Calculated properties

monoclinic FePdAs2Se2 (P21, No. 4) by MACE-MPA-0 (machine-learned potential) => lowest Γ-point phonon frequency excluding acoustic modes (imaginary reported as negative) 90.18 cm^-1
rhombohedral GeBiSbTe4 (R3m, No. 160) by LDA => lowest Γ-point phonon frequency excluding acoustic modes (imaginary reported as negative) 44.17 cm^-1
hexagonal ZrSiC2 (P63mc, No. 186) by GGA-PBE => lowest Γ-point phonon frequency excluding acoustic modes (imaginary reported as negative) 20.33 cm^-1
tetragonal VMnP (P4/nmm, No. 129) by MACE-MPA-0 (machine-learned potential) => lowest Γ-point phonon frequency excluding acoustic modes (imaginary reported as negative) 116.9 cm^-1
rhombohedral Cd3HgSeTe3 (R3m, No. 160) by PET-MAD-S 1.6 (machine-learned potential) => lowest Γ-point phonon frequency excluding acoustic modes (imaginary reported as negative) 19.30 cm^-1
rhombohedral SbNbN2Cl2 (R3m, No. 160) by PBE+D3(BJ) => lowest Γ-point phonon frequency excluding acoustic modes (imaginary reported as negative) 84.44 cm^-1
monoclinic Bi4Sb2Te9 (C2/m, No. 12) by MACE-MPA-0+D3(BJ) (machine-learned potential) => lowest Γ-point phonon frequency excluding acoustic modes (imaginary reported as negative) 38.05 cm^-1
monoclinic CoAuSe4 (P21/c, No. 14) by SevenNet-l3i5 (machine-learned potential) => lowest Γ-point phonon frequency excluding acoustic modes (imaginary reported as negative) 27.25 cm^-1
PdAuSn8 (C222) by PET-OMAD-S (machine-learned potential) => lowest Γ-point phonon frequency excluding acoustic modes (imaginary reported as negative) 37.60 cm^-1
WAlN2 (P3m1) by GGA-PBE => lowest Γ-point phonon frequency excluding acoustic modes (imaginary reported as negative) 173.8 cm^-1
PbSn4Se5 (I4/mmm) by PET-OMat-S (machine-learned potential) => lowest Γ-point phonon frequency excluding acoustic modes (imaginary reported as negative) -41.69 cm^-1
HfWN2 (P-3m1) by SevenNet-0 (machine-learned potential) => lowest Γ-point phonon frequency excluding acoustic modes (imaginary reported as negative) 63.87 cm^-1
monoclinic WMoSi4 (C2/m, No. 12) by MACE-MPA-0 (machine-learned potential) => lowest Γ-point phonon frequency excluding acoustic modes (imaginary reported as negative) 110.7 cm^-1
hexagonal TaSiC2 (P63mc, No. 186) by GGA-PBEsol => lowest Γ-point phonon frequency excluding acoustic modes (imaginary reported as negative) 54.37 cm^-1
monoclinic Sc3In2N5 (C2/m, No. 12) by PET-OMAD-S (machine-learned potential) => lowest Γ-point phonon frequency excluding acoustic modes (imaginary reported as negative) 116.2 cm^-1
ScNbSi2 (Pmc21) by MACE-MPA-0 (machine-learned potential) => lowest Γ-point phonon frequency excluding acoustic modes (imaginary reported as negative) 118.4 cm^-1